Computed values

TaTi₅Fe₄Cu₂ in I4/mmm by PBEsol => ΔEf -0.28 eV per atom
Fe₃Ir in P4/mmm, +2.4% biaxial strain in the (001) plane by PBEsol+SOC => density of states N(E) averaged over approximately EF ± 0.2 eV 0.776 states/eV per atom, maximum local spin moment 2.716 Bohr magnetons, largest orbital moment magnitude on any atom 0.102 Bohr magnetons
C₆H₂F₄O₂ in P2₁/c, at 1.5 GPa by r²SCANh => calculated bandgap 4.07 eV
Au₃PSe₄ in Pmn2₁ by PBEsol (remark: without LO-TO splitting) => maximum zone-center phonon frequency (no LO-TO splitting) 353 cm^-1
lithium disulfide (LiS) in I4/mmm by r2SCAN => hole conductivity effective mass (directional harmonic mean) 0.805 m_0
V2InN in R3m by PET-OMAD-S (machine-learned potential) => bulk modulus K 140 GPa
Hf₄ZrS₈Te₂ in P3m1 by rVV10 (remark: without LO-TO splitting) => maximum zone-center phonon frequency (no LO-TO splitting) 315 cm^-1
Ca₂MgTe₃ in Immm by PBEsol => cell volume per atom 29.5 Å³/atom
AgNiS₂ in P6₃/mmc by PBEsol+SOC (remark: doubtful) => density of states N(E) averaged over approximately EF ± 0.2 eV 0.608 states/eV per atom
Ta2Mo4C3 in C2/m, C2/m order with 50% unlike pairs by N12 => density of states N(E) averaged over approximately EF ± 0.2 eV 0.439 states/eV per atom
BaPbUCoO₆ in P4/nmm by SevenNet-0 (machine-learned potential) => Hill shear modulus 42.29 GPa, aggregate Young's modulus Y (VRH) 107.2 GPa, highest Γ-point phonon frequency of the simulation cell 740.7 cm^-1, total-energy difference E − E(ordered F-43m) 24.94 meV per atom, VRH Poisson's ratio 0.267, longitudinal wave speed cL in a polycrystal 4.086 km/s
osmium tetrachloride (OsCl₄) in Cmmm, -1% biaxial strain in the (001) plane by rev-vdW-DF2 => maximum local spin moment 1.269 Bohr magnetons, strain-induced change in total energy 1.025 meV per atom, mean in-plane normal stress in the tension-positive convention -0.409 GPa
CrPt₅ in Pm, -1.2% uniaxial strain along [010] by PET-OMat-S (machine-learned potential) => strain-induced change in total energy 1.461 meV per atom, σ (uniaxial, tension positive) -2.587 GPa
Fe₂Cu₄SeS₃ in Cm by r2SCAN => cell volume per atom 13.7 Å³/atom
Zr3Ga3Al2 in Pmmm, -0.75% biaxial strain in the (100) plane by r²SCAN-L => cell volume per atom 18.0 Å³/atom
Y2Au6Al in C2/m by LDA (remark: doubtful: it includes the strain energy of another functional's geometry) => ΔEf -0.70 eV per atom
CrFe5Al4 in P4/mmm, +2.25% uniaxial strain along [001], other dimensions held by MACE-MPA-0 (machine-learned potential) => strain-induced change in total energy 3.327 meV per atom, σ (uniaxial, tension positive) 3.804 GPa
TiWV₂C₄ in C2/m by HSE06 => calculated bandgap 0.00 eV
Ta₂MoS₆, atomically thin sheet by MACE-MPA-0 (machine-learned potential) => ΔEf -0.99 eV per atom
Zr₄Cd in C2/m by r2SCAN => density of states N(E) averaged over approximately EF ± 0.2 eV 0.980 states/eV per atom
dimorphite (tetraarsenic trisulfide) in Pnma, -1% biaxial strain in the (001) plane by HSE06+D3 (remark: doubtful: the cell may not be fully relaxed) => calculated minimum direct band gap 2.938 eV, strain-induced change in total energy 0.268 meV per atom, mean in-plane normal stress in the tension-positive convention -0.074 GPa
Cs₃RbIr₂Cl₂Br₁₀ in Pmm2 by r2SCAN (remark: doubtful: the average over energy may be far from the value at the Fermi level itself, and can even change the other way) => degree of spin polarisation around EF -52.40 %
RaN2 in C2/c, +1.5% biaxial strain in the (010) plane, other dimensions held by PET-MAD-S 1.6 (machine-learned potential) => strain-induced change in total energy 2.398 meV per atom, mean in-plane normal stress in the tension-positive convention 1.264 GPa
Ti₂CrCoPt₂Al₂ in P-4m2 by PBEsol => density of states N(E) averaged over approximately EF ± 0.4 eV 0.592 states/eV per atom, degree of spin polarisation around EF 11.69 %, maximum local spin moment 1.076 Bohr magnetons